DFT results

Al2GaInN4 [No. 12], (010) facet, 7.5 Å thin film
functional: hybrid DFT (HSE06)
calculated minimum direct energy gap: 0.567 eV

niobium metal [No. 66], (001) facet, 4.8 Å thin film
functional: HSE12s+SOC
vacuum work function: 4.48 eV
observed: Nb (bcc, Im-3m): work function = 4.02 eV (single crystal, (001) face)

Y3AsS2 [No. 164]
functional: r2SCAN+rVV10
formation energy from the elements: -2.22 eV atom⁻¹

Co4Nb2VHf5 [No. 139]
functional: hybrid DFT (HSE06)
D(E) averaged from about 0.4 eV below to about 0.4 eV above EF: 0.468 states/eV per atom
spin polarization ratio near the Fermi energy: 15.38 %
maximum local spin moment: 1.577 μB

Cu12PtCo [No. 148]
functional: HSE12s
remark: not the ground state
calculated VBM–CBM gap: 0.00 eV

SnPb5S4Se2 [No. 164], (10-10) facet, 10.9 Å thin film
functional: MS2
electron affinity: 3.98 eV

CdK2CsF5 [No. 71], (010) facet, 9.6 Å thin film
functional: hybrid DFT (HSE06)
electron affinity: 2.68 eV

β-silver aluminum oxide, (100) facet, 13.4 Å thin film
functional: r2SCAN+D3(BJ)-ATM
VBM depth below vacuum: 5.44 eV

SrP3 [No. 12], Sb-on-P substitution (site 4 of 4), 1-in-24 replacement
functional: DFT-PBEsol
calculated max. energy gap near EF: 0.230 eV

La5Co2Ge [Fmmm]
functional: DFT (LDA)
D(E) averaged from about 0.4 eV below to about 0.4 eV above EF: 0.963 states/eV per atom

NaCsSb [No. 139]
functional: DFT-PBEsol
stiffness matrix element C33: 33.67 GPa
stiffness matrix element C44: 3.55 GPa
Poisson's ratio νH in the Hill approximation: 0.292
longitudinal wave speed cL in a polycrystal: 2.498 km s⁻¹
transverse acoustic velocity vT in polycrystalline form: 1.355 km s⁻¹
θD from the mean sound velocity: 131.0 K

Al5Ni4Ti [No. 123]
functional: MEAM (force field)
remark: doubtful: it relaxed to a cell whose proportions differ from the given one's by over 8%; without LO-TO splitting
maximum zone-center phonon frequency (no LO-TO splitting): 432 cm-1

Cu2MgSiS4 [No. 121], (100) facet, 5.4 Å thin film
functional: DFT (r2SCAN)
average distance from each atom to its closest neighbor: 2.165 Å
slab thickness between the outermost nuclei: 5.297 Å
min. internuclear distance: 2.060 Å

Sc6Ru5Fe [C2/m]
functional: hybrid DFT (HSE06)
D(E) averaged from about 0.4 eV below to about 0.4 eV above EF: 0.457 states/eV per atom
spin polarization ratio near the Fermi energy: -10.08 %
maximum local spin moment: 3.164 μB

Zr6NO2 [No. 58]
functional: hybrid DFT (HSE06)
D(E) averaged from about 0.4 eV below to about 0.4 eV above EF: 0.412 states/eV per atom

ZnCaGe [No. 187], (11-20) facet, 8.4 Å thin film
functional: DFT-PBEsol
surface energy γ: 1.11 J/m^2

Co2Pd6Ni [Fmmm], (100) surface, 3.8 Å film
functional: hybrid DFT (HSE06)
vacuum work function: 4.72 eV

Ti4C2SbP [P-6m2], neutral Sb-on-P antisite, 32-atom cell, from the pure elements
functional: hybrid DFT (HSE06)
remark: doubtful: it includes the strain energy of another functional's geometry
formation energy: 2.27 eV

CuMgAs [No. 62], neutral Mg monovacancy (9-fold site), 48-atom supercell, elemental reference states
functional: MS0
remark: doubtful: it includes the strain energy of another functional's geometry
formation energy: 0.97 eV

In2CuNi2 [No. 164], (10-10) facet, 3.6 Å thin film
functional: DFT-PBEsol
surface energy γ: 1.58 J/m^2

GeBi4Te7 [No. 164], Ru-on-Ge substitution, 1-in-4 replacement
functional: DFT-PBEsol
remark: doubtful: it includes the strain energy of another functional's geometry
substitutional energy: 1.49 eV

Ga2AgPd8 [No. 12], (110) facet, 7.6 Å thin film
functional: r2SCAN+SOC
vacuum work function: 4.61 eV

ZnPd3Y2Si4 [No. 115], Ni-on-Pd substitution (5-fold site), 1-in-12 replacement
functional: DFT-PBEsol
D(E) averaged from about 0.4 eV below to about 0.4 eV above EF: 0.332 states/eV per atom

Pd2AgGa [P4/mmm], (110) surface, 4.1 Å film
functional: hybrid DFT (HSE06)
remark: doubtful: it includes the strain energy of another functional's geometry
surface energy γ: 1.10 J/m^2